The band of the scissor of PH2 bonded to Si (one mode per cell) at the reacting site after the step PH3(g) → PH2* + H* (at the two atoms of one dimer (bare Si and bare Si)) on bare Si(001)-2×1 (cell area 2.4 nm²) was studied in DFT (PBEsol) (remark: not checked against measurements; the product may have lower forms), where its infrared intensity (per cell, field normal to the surface) equals 1.5 km/mol.